Simulation summary

an optimally tuned hybrid (PBE-based, with a spin-orbit correction) predicts that LiBiOI2 (P4/nmm, no. 129) has a calculated Eg^dir − Eg (optimally tuned hybrid) of 0.00 eV.
an optimally tuned hybrid (PBE-based, with a spin-orbit correction) gives BaSn2O3 (R-3m, no. 166) a calculated Eg^dir − Eg (optimally tuned hybrid) of 0.00 eV.
an optimally tuned hybrid (PBE-based, with a spin-orbit correction) gives Sc3Ga5O12 (Pm) a calculated Eg^dir − Eg (optimally tuned hybrid) of 0.00 eV.
an optimally tuned hybrid (PBE-based, with a spin-orbit correction) gives CsKSnF4 (Pnma, no. 62) a calculated Eg^dir − Eg (optimally tuned hybrid) of 0.00 eV.
an optimally tuned hybrid (PBE-based, with a spin-orbit correction) predicts that KSb3O5 (P21/c) has a calculated Eg^dir − Eg (optimally tuned hybrid) of 0.04 eV.
an optimally tuned hybrid (PBE-based, with a spin-orbit correction) predicts that elpasolite Cs2KScCl6 (Fm-3m) has a calculated Eg^dir − Eg (optimally tuned hybrid) of 0.00 eV.
an optimally tuned hybrid (PBE-based, with a spin-orbit correction) predicts that Rb2AtI6Br (P1) has a calculated Eg^dir − Eg (optimally tuned hybrid) of 0.14 eV.
an optimally tuned hybrid (PBE-based, with a spin-orbit correction) gives ordered CsBr1.5Cl1.5 (Pmc21, no. 26) a calculated Eg^dir − Eg (optimally tuned hybrid) of 0.07 eV.